crystal  case  method  remark  result
Pbcn Hf0.5Zr0.5O2 (101) slab in vacuum (8 cation layers)  indexed on a 4.9 × 5.7 × 5.2 Å cell, Hf and Zr in alternate planes, with 3 H2O taken up on each face per 41 Å² cell  r2SCAN+rVV10  this method missed its lab check; the bare film is only metastable  adsorption energy per H2O relative to the bare film (negative if favorable) -1.558 eV
isolated slab with 6 metal-atom layers built from bulk P42/nmc HfO2 in the (001) orientation  indexed on a 3.6 × 3.6 × 5.2 Å cell, with 1 × (O replaced by 2 F) on each face per 25 Å² cell  one-shot HSE06 on r2SCAN+rVV10 orbitals and geometries  not checked against measurements; the film left that phase as it relaxed, and what it became depends on the search; the bare film is only metastable  total-energy change per oxygen atom of the bare film replaced by 2 F, with uptake of HF and release of H2O (exothermic if negative) -2.889 eV
slab model of the orthorhombic Pca21 ZrO2 (101) surface (free-standing, 4 cation layers)  polar axis c, with 1 × (OH⁻ added on the positive face and H⁺ added on the negative face) per 37 Å² cell  PBEsol on r2SCAN+rVV10 geometries  not checked against measurements; the bare film is only metastable  H2O adsorption energy per pair of charges placed on the faces, relative to the clean slab (negative if exothermic) -2.308 eV